Formula  Method  Remark  Migration barrier of the pair of substitutional Hf and a vacancy on Rh sites [eV]
Hf diffusion in bulk Rh  RPBE  the same calculation in r2SCAN missed its lab check  1.71